First-principles data

PBEsol gives the (001) facet of Sr₂Pt₂Al₃ (space group C2/m) (19.4 Å thick) a DOS within ~0.2 eV of E_F of 0.408 states/eV per atom.
PBEsol gives RhNi3Cu3 (space group Cm) a mean atomic volume of 11 A^3/atom.
HSE06 predicts that Nb3Ru (space group Pm-3n) has a DOS within ~0.4 eV of E_F of 0.540 states/eV per atom.
r2SCAN gives Ba₄C₂N₄Br₂ICl (space group P1) a heat of formation of -1.7 eV/atom.
LDA predicts that Ga₃AlN₂P₂ (space group P1) has a DOS within ~0.4 eV of E_F of 0.059 states/eV per atom.
HSE06 predicts that the (001) facet of Cr₂TeO₆ (space group P4₂/mnm) (9.1 Å thick) has an electron affinity χ of 5.2 eV.
HSE12s gives VCoGe (space group Pnma) a DOS within ~0.4 eV of E_F of 0.305 states/eV per atom.
PBEsol predicts that the (112̄0) facet of ZrNb₂CrC₄ (space group R3m) (6.3 Å thick) has a surface energy of 3.1 J/m².
r2SCAN gives the (101̄0) facet of Y₃NiZn₂Al₃ (space group P6̄2m) (18.0 Å thick) a computed bandgap energy of 0.0 eV.
HSE06 gives the (001) surface of IrCo (space group Pnma) (10.3 Å film) (remark: doubtful: it includes the strain energy of another functional's geometry) a surface energy of 1.7 J/m².
HSE06 gives Hf substituting for Zr (site 1 of 2) in Zr3Ir2NiZn2Ga (space group Cm) (1 in 9) a substitution energy E_sub of 0.0 eV.
r2SCAN predicts that a neutral Cu-on-Ge antisite (4-fold site) in Ba2Cu4SnGe3 (space group P-4m2) (30-atom cell) has a DOS within ~0.4 eV of E_F of 0.474 states/eV per atom.
PBEsol predicts that a neutral vacancy on the Ru sublattice in filled skutterudite CeRu₄P₁₂ (34-site supercell, all Δμ = 0 relative to the elemental phases) has a defect formation energy of 5.4 eV.
SevenNet-l3i5 (machine-learned potential) predicts that Nb₂RuTe₄ (space group C2/m) has a bulk modulus of 80 GPa.
HSE12s gives La₃Pt₃InGaSn (space group Pm) a mean atomic volume of 23 A^3/atom.
HSE06 gives a substitutional I impurity at the Te site (site 1 of 3) in Cd₇S₃SeTe₃ (space group Cm) (1/9 substitution) a computed highest occupied to lowest unoccupied eigenvalue gap of 0.000 eV.
r2SCAN predicts that HgZn4SeTe4 (space group Cm) has a heat of formation of -0.5 eV/atom.
HISS predicts that a neutral Pt-on-Pd antisite (site 2 of 2) in Ba₈Pt₂Pd₃ (space group C2/m) (26 atoms per supercell) has a DOS within ~0.4 eV of E_F of 0.451 states/eV per atom.
PBEsol gives a (101̄0) slab of Rb₂AgRhCl₆ (roughly 12 angstroms thick, using the ordered phase's crystallographic axes, outermost rubidium atoms replaced by sodium) an electron affinity χ of 4.2 eV.
r2SCAN gives a substitutional Se impurity at the P site in In₄PAs₂Sb (space group P4̄m2) (1/4 substitution) an a of 4.403 Å, a unit-cell edge length c of 12.34 Å, an average nearest-neighbor distance at the 4-coordinate dopant site of 2.771 Å and a change in cell volume per atom of 1.851 %.
LDA gives Ge substituting for S in chalcopyrite CuGaS2 (space group I-42d) (1 in 16) a total magnetization of the cell of 0.000 μ_B and a highest spin magnetic moment among all atomic sites of 0.000 μ_B.
PBEsol predicts that a substitutional Ni impurity at the Pt site in PtPd₃Al₃Si (space group R3) (1/4 substitution) has a DOS within ~0.4 eV of E_F of 0.249 states/eV per atom.
HSE06 gives a substitutional Ru impurity at the Mg site (4-fold site) in Mg₂SiO₄ (magnesium orthosilicate) (space group Cmc2₁) (1/12 substitution) an a of 2.767 Å, a lattice constant b of 9.427 Å, a unit-cell edge length c of 9.430 Å, an average nearest-neighbor distance at the 4-coordinate dopant site of 2.052 Å and a change in cell volume per atom of 1.651 %.
r2SCAN gives a neutral Au vacancy in CsK3Au2Sb2 (space group Pm) (32-atom cell, from the pure elements) (remark: doubtful) a defect formation energy of 1.3 eV.
LDA predicts that a neutral S vacancy (site 2 of 3) in Al2S3 (space group C2/m) (60-atom cell, Al-rich) (remark: doubtful: it includes the strain energy of another functional's geometry) has a defect formation energy of 1.9 eV.
PET-OMat-S+D3(BJ) (machine-learned potential) predicts that Zn2SnGeN4 (space group Pc) has a polycrystalline shear wave velocity of 3.551 km s⁻¹ and an elastic Debye temperature θ_D of 507.4 K.
r2SCAN predicts that Y₄C₂Te (space group R3̄m) has an a of 3.752 Å, a unit-cell edge length c of 39.84 Å, a ρ_calc of 5.201 g/cm3, a mean nearest-neighbour distance of 2.607 Å and a minimum nearest-neighbour distance of 2.509 Å.
r2SCAN+rVV10 gives the (010) surface of NiV2Se4 (space group C2/m) (5.0 Å film) a DOS within ~0.2 eV of E_F of 0.569 states/eV per atom.
SOGGA gives a neutral Mg-on-Cu antisite in Mg₃RhCu₂ (space group P3̄m1) (36 atoms per supercell) a DOS within ~0.4 eV of E_F of 0.411 states/eV per atom.
RPA@r2SCAN predicts that BaSrMgH₆ (space group P3m1) has a mixing energy relative to Ba₂MgH₆ and Sr₂MgH₆ in the P3̄m1 structure of 11.65 meV/atom.
HISS predicts that the (010) facet of Be₂Zn₃SSe₄ (space group Cm) (5.7 Å thick) has an ionisation energy of 6.8 eV.
r2SCAN+SOC predicts that a neutral vacancy on the Ba sublattice in Ba₂SrPd₉ (space group C2/m) (36 atoms per supercell) (remark: doubtful: the average over energy may be far from the value at the Fermi level itself, and can even change the other way) has a DOS within ~0.4 eV of E_F of 0.721 states/eV per atom.